Compound & Symmetry & Functional & Polycrystalline shear modulus in the Voigt-Reuss-Hill approximation [GPa] & Hill-averaged Young's modulus [GPa] & Isotropic Poisson ratio (VRH) & Aggregate compressional wave velocity V$_{P}$ [km/s] & Transverse acoustic velocity v$_{T}$ in polycrystalline form [km/s] & Debye temperature Θ$_{D}$ from the average sound velocity [K] \\
\hline
Ti-Nb-Mo compound TiNb$_{2}$Mo$_{3}$ & Amm2 & PET-MAD-S 1.6 (machine-learned potential) & 51.97 & 140.0 & 0.347 & 5.057 & 2.446 & 320.7 \\